DFT results

compound, case, functional, remark, C_Q(¹⁷O) [MHz]
a-InGaZnO4 at a low density of 5.53 g/cm³, "O atom (bonded to 4 In; 3.51 Å from the defect) at interstitial H (charge -1; as a hydroxyl; nearest metals Ga at 2.3 Å, Zn at 2.4 Å, Zn at 2.7 Å, Ga at 2.8 Å and In at 2.9 Å)", LAK on r2SCAN geometries, "such values missed their lab check; a learned potential made the glass; metals trap two of the electrons, and in HSE06 such forms are almost never as stable as charge +1", 1.95